First-principles data

Formula  System  Functional  Restoring force on SiF at 119.8 fs [eV/Å]
H-passivated Si(111) (one H per top-layer Si) after substitution of F for H at 0.9 nm⁻²  recoil ejection of SiF from the surface, kick along the outward normal to the group SiF as a whole, which has 3 Si-Si bonds to the surface and whose Si lies 1.63 Å below the highest atom, 1.15 nm² cell at 0 K, one trajectory after a recoil of 8.119 eV  r2SCAN molecular dynamics  0.24